HSE06 gives a WIr₈(001) slab (I4/mmm) (slab thickness = 5.8 Å) an electronic density of states near the Fermi level (within about 0.2 eV) of 0.942 states/eV per atom.
SCAN gives a neutral calcium-on-tin antisite (Ca_{Sn}) (8-fold site) in CaMg₄Sn₃ (P4/mmm) (32 atoms per supercell) an electronic density of states near the Fermi level (within about 0.4 eV) of 0.340 states/eV per atom.
SCAN predicts that NiTi (P31m) has a magnetic moment of 0.19 μB/atom.
HSE06 predicts that Cs₂KRbTeSe₅ (Cm) has an average volume per atom of 37.4 A^3/atom.
PBEsol gives the (100) surface of Cd4ZnSTe4 (Imm2) (8.9 Å film) (remark: doubtful: the cells may differ in a second way, such as a distortion that only some of them made, so their differences needn't come from the stated change) an electron affinity of 3.97 eV.
PBEsol predicts that Ca3Ga2Ge4 (C2/m) has a heat of formation of -0.53 eV per atom.
LDA predicts that rubidium oxide (Rb₂O) (R3̄m) has a theoretical energy gap between occupied and unoccupied states of 0.169 eV.
r²SCAN gives AuCu₆Sn₅ (Pm) a unit cell dimension a of 4.113 Å, a length of lattice vector b of 5.034 Å and a lattice constant c of 10.72 Å.
r²SCAN gives La₈IrPt₅ (I4̄) an electronic density of states near the Fermi level (within about 0.4 eV) of 0.849 states/eV per atom.
r²SCAN predicts that a neutral S vacancy (site 2 of 2) in La4PtSeS2 (P2/m) (32-atom cell, from the pure elements) has an energy of formation of 5.25 eV.
PBEsol predicts that Ca₃Cu₃AsPSb (P6̄2c) has a heat of formation of -0.73 eV per atom.
r²SCAN predicts that a neutral xenon interstitial (Xeᵢ) in Y₅Ge₃ (P6₃/mcm) (32 atoms per supercell) has an electronic density of states near the Fermi level (within about 0.4 eV) of 0.604 states/eV per atom.
PBEsol+DMFT predicts that HfZr3Ti4N4 (Pm) has a long-time d-shell moment in the paramagnet (maximum over sites) of 0.103 μ_B and a largest instantaneous d-shell magnetic moment of 1.542 μ_B.
HSE03 gives Ta₂S₃ (P2₁/m) a theoretical VBM–CBM gap of 0.00 eV.
PBEsol+DMFT predicts that a neutral cobalt vacancy (V_{Co}) in ScMnCo₂C (P2/m) (30 atoms per supercell) has a long-time d-shell moment in the paramagnet (maximum over sites) of 1.435 μ_B and a largest instantaneous d-shell magnetic moment of 2.284 μ_B.
mBEEF predicts that Ti₂V₂Ir (I4/mmm) has an electronic density of states near the Fermi level (within about 0.2 eV) of 0.976 states/eV per atom.